Calculated properties

initially adsorbate-free TiN(100) slab with H added at an areal density of 1.4 nm⁻², recoil ejection of TiH from the surface, one run with TiH recoiling as a unit at an initial 8.95 eV along the outward normal, bound to the surface by 5 Ti–N bonds, its Ti starting 1.75 Å below the uppermost atom, 0.71 nm² supercell at 0 K by r2SCAN molecular dynamics -> surface-normal KE of TiH at 8.8 fs 8.13 eV, surface-normal KE of TiH at 19.3 fs 6.03 eV, surface-normal KE of TiH at 29.8 fs 3.96 eV, surface-normal KE of TiH at 43.3 fs 2.30 eV, surface-normal KE of TiH at 62.8 fs 1.31 eV, surface-normal KE of TiH at 88.3 fs 0.82 eV